rVV10 gives Au2 Br1 I1 (space group P4₂cm, no. 101) an average electron effective mass of 0.49 m0.
optB88-vdW gives neutral V_Sr (15-fold site) in Pt1 Sn3 Sr3 (space group P1̄, no. 2) (28-atom supercell, referenced to the pure elements) (remark: doubtful: it includes the strain energy of another functional's geometry) an E_f of 3.23 eV.
MACE-MPA-0 (machine-learned potential) gives Co4 Rh3 (space group R3m, no. 160) a V/N of 12.7 Å³ per atom.
r²SCAN+SOC predicts that neutral Al_B in Al3 B2 Ru4 (space group P4/mmm, no. 123) (36-atom supercell, referenced to the pure elements) (remark: doubtful: it includes the strain energy of another functional's geometry) has an E_f of 1.53 eV.
vdW-DF-cx gives the (001) face of platinum dibismuthide (space group Pnnm, no. 58) (film 10.4 angstroms in thickness) (remark: doubtful: it includes the strain energy of another functional's geometry) a surface energy γ of 1.07 J/m2.
PBEsol predicts that the (001) surface of Sc6FeZn5 (space group Immm) (20.6 Å film) has a density of states within about 0.2 eV of the Fermi energy of 0.763 states/eV per atom.
EAM (force field) gives Ag5 Au3 (space group I4̄m2, no. 119) (remark: without LO-TO splitting) a top zone-centre optical mode of 169 cm^-1.
BEEF-vdW predicts that Au4 Cu2 Zn3 (space group C2/m, no. 12) (remark: doubtful: it includes the strain energy of another functional's geometry) has an enthalpy of formation of -0.10 eV per atom.